Simulation summary

crystal & space group & theory & unscreened plasma energy of free electrons [eV] & least unscreened plasma energy over polarisations [eV] & lowest plasmon [eV] & sunlight absorbed by an opaque piece [%] & daylight through a 10 nm film [%] & width of hyperbolic range [eV] \\
\hline
Ti2CrAu & P4/mmm, #123 & r2SCAN & 4.56 & 4.32 & 13.73 & 43 & 19 & 0.00 \\